Relaxed structures from a DFT study of HBr adsorbed on bare 4H-SiC(11-20)

They can include metastable forms and reference structures, such as a clean host or a free molecule. Learned potentials proposed many of the starting structures, and made any amorphous part.

A slab (BrC56HSi56), relaxed in r2SCAN+rVV10 with the first 48 atoms held:
114
Lattice="10.6518 0 0 0 10.0683 0 0 0 26" pbc="T T F"
C 5.322 3.176 5
C 10.648 3.176 5
C 0.009 8.21 5
C 5.334 8.21 5
C 3.58 0.685 5.093
C 8.906 0.686 5.093
C 1.751 5.72 5.093
C 7.077 5.72 5.093
Si 0.177 4.915 5.233
Si 5.503 4.915 5.233
Si 5.154 9.95 5.233
Si 10.48 9.95 5.233
Si 3.742 2.418 5.278
Si 9.068 2.418 5.278
Si 1.589 7.452 5.278
Si 6.915 7.453 5.278
Si 2.654 0.008 6.533
Si 7.98 0.009 6.532
C 0.896 0.635 6.545
C 6.222 0.635 6.545
Si 0.884 2.519 6.497
Si 6.21 2.519 6.497
Si 2.677 5.043 6.533
Si 8.003 5.043 6.533
C 4.435 5.669 6.545
C 9.761 5.669 6.545
Si 4.447 7.553 6.497
Si 9.773 7.553 6.497
C 2.646 3.164 6.559
C 7.971 3.164 6.558
C 2.685 8.198 6.559
C 8.011 8.198 6.559
C 3.536 0.614 8.109
C 8.862 0.615 8.109
Si 3.553 2.506 8.117
Si 8.879 2.507 8.117
C 0.009 3.133 8.095
C 5.335 3.133 8.095
Si 0.018 5.021 8.114
Si 5.344 5.021 8.114
C 1.795 5.648 8.109
C 7.121 5.649 8.109
Si 1.778 7.54 8.117
Si 7.104 7.542 8.118
C 5.322 8.167 8.096
C 10.648 8.167 8.095
Si 5.313 10.055 8.114
Si 10.639 10.055 8.114
C 0.884 0.616 9.648
C 6.212 0.617 9.646
Si 0.882 2.51 9.644
Si 6.21 2.512 9.644
C 2.659 3.143 9.644
C 7.986 3.144 9.645
Si 2.668 5.03 9.645
Si 7.994 5.031 9.645
C 4.445 5.651 9.645
C 9.771 5.652 9.643
Si 4.447 7.547 9.645
Si 9.774 7.548 9.644
C 2.671 8.177 9.646
C 7.997 8.178 9.645
Si 2.661 10.064 9.645
Si 7.991 10.065 9.648
C 3.539 0.614 11.182
C 8.863 0.615 11.186
Si 3.554 2.507 11.169
Si 8.88 2.506 11.173
C 0.009 3.132 11.193
C 5.335 3.133 11.194
Si 0.016 5.02 11.172
Si 5.344 5.022 11.174
C 1.793 5.649 11.179
C 7.119 5.649 11.181
Si 1.774 7.542 11.173
Si 7.103 7.543 11.173
C 5.32 8.167 11.197
C 10.647 8.169 11.19
Si 5.316 10.055 11.177
Si 10.642 10.058 11.189
C 2.645 3.164 12.727
C 7.969 3.163 12.732
C 4.432 5.67 12.744
C 9.757 5.671 12.736
C 2.68 8.197 12.737
C 8.009 8.2 12.73
Si 2.649 0.008 12.752
Si 7.992 0.011 12.77
C 0.892 0.63 12.754
C 6.224 0.635 12.751
Si 0.882 2.515 12.791
Si 6.212 2.518 12.791
Si 2.674 5.043 12.755
Si 8.003 5.042 12.756
Si 4.442 7.553 12.795
Si 9.772 7.554 12.785
Si 3.746 2.424 13.999
Si 9.063 2.415 14.015
Si 0.172 4.92 14.046
Si 1.572 7.444 14.012
Si 6.916 7.455 14.009
Si 5.502 4.918 14.052
Si 5.153 9.949 14.057
Si 10.529 9.962 14.143
C 3.575 0.689 14.206
C 8.921 0.681 14.21
C 1.751 5.713 14.198
C 7.074 5.722 14.197
C 5.323 3.178 14.289
C 10.639 3.185 14.277
C 5.332 8.211 14.294
C 10.643 8.194 14.28
Br 1.231 0.552 16.298
H 0.013 0.43 17.054

A slab (BrC56HSi56), relaxed in r2SCAN+rVV10 with the first 48 atoms held:
114
Lattice="10.6518 0 0 0 10.0683 0 0 0 26" pbc="T T F"
C 5.322 3.176 5
C 10.648 3.176 5
C 0.009 8.21 5
C 5.334 8.21 5
C 3.58 0.685 5.093
C 8.906 0.686 5.093
C 1.751 5.72 5.093
C 7.077 5.72 5.093
Si 0.177 4.915 5.233
Si 5.503 4.915 5.233
Si 5.154 9.95 5.233
Si 10.48 9.95 5.233
Si 3.742 2.418 5.278
Si 9.068 2.418 5.278
Si 1.589 7.452 5.278
Si 6.915 7.453 5.278
Si 2.654 0.008 6.533
Si 7.98 0.009 6.532
C 0.896 0.635 6.545
C 6.222 0.635 6.545
Si 0.884 2.519 6.497
Si 6.21 2.519 6.497
Si 2.677 5.043 6.533
Si 8.003 5.043 6.533
C 4.435 5.669 6.545
C 9.761 5.669 6.545
Si 4.447 7.553 6.497
Si 9.773 7.553 6.497
C 2.646 3.164 6.559
C 7.971 3.164 6.558
C 2.685 8.198 6.559
C 8.011 8.198 6.559
C 3.536 0.614 8.109
C 8.862 0.615 8.109
Si 3.553 2.506 8.117
Si 8.879 2.507 8.117
C 0.009 3.133 8.095
C 5.335 3.133 8.095
Si 0.018 5.021 8.114
Si 5.344 5.021 8.114
C 1.795 5.648 8.109
C 7.121 5.649 8.109
Si 1.778 7.54 8.117
Si 7.104 7.542 8.118
C 5.322 8.167 8.096
C 10.648 8.167 8.095
Si 5.313 10.055 8.114
Si 10.639 10.055 8.114
C 0.887 0.615 9.644
Si 0.883 2.509 9.643
Si 6.211 2.504 9.641
C 2.66 3.143 9.644
C 7.986 3.144 9.649
Si 2.668 5.029 9.642
Si 7.995 5.032 9.646
C 4.445 5.653 9.64
C 9.771 5.651 9.645
Si 9.774 7.547 9.646
Si 4.45 7.552 9.643
C 2.671 8.176 9.643
C 7.998 8.177 9.647
Si 2.667 10.062 9.646
Si 7.987 10.064 9.646
C 6.209 0.614 9.655
C 3.546 0.612 11.177
C 8.861 0.61 11.182
Si 3.549 2.496 11.169
Si 8.881 2.499 11.175
C 0.009 3.132 11.195
C 5.327 3.137 11.197
Si 0.015 5.021 11.176
Si 5.349 5.026 11.16
C 1.792 5.647 11.176
C 7.123 5.649 11.185
Si 1.777 7.542 11.171
Si 7.105 7.545 11.179
C 5.327 8.17 11.184
C 10.646 8.165 11.195
Si 5.323 10.058 11.214
Si 10.641 10.054 11.177
C 0.92 0.631 12.735
Si 6.218 2.489 12.733
C 2.655 3.165 12.719
C 7.965 3.162 12.744
Si 2.673 5.044 12.746
C 4.431 5.665 12.709
C 2.693 8.192 12.719
C 8.006 8.193 12.748
Si 2.679 0.004 12.755
Si 7.972 0.009 12.767
C 6.205 0.621 12.791
Si 0.889 2.514 12.787
Si 8.002 5.04 12.764
C 9.76 5.668 12.751
Si 4.459 7.563 12.775
Si 9.772 7.554 12.799
Si 3.648 2.389 14.05
Si 9.093 2.416 14.008
Si 5.484 5.023 14.047
Si 1.608 7.452 14.008
Si 6.897 7.454 14.033
Si 10.511 9.944 14.046
Si 0.189 4.92 14.058
C 3.603 0.668 14.18
C 8.95 0.691 14.162
C 1.766 5.717 14.194
C 7.093 5.711 14.226
C 0.015 3.182 14.284
C 5.267 3.235 14.301
C 0.026 8.205 14.286
C 5.307 8.168 14.273
Si 5.251 9.972 14.332
H 5.816 2.858 15.169
Br 6.207 0.512 16.291
